Simulation summary

monoclinic As4Al2NSb5 in Pm
functional: r2SCAN meta-GGA
V/N: 26 Å^3/atom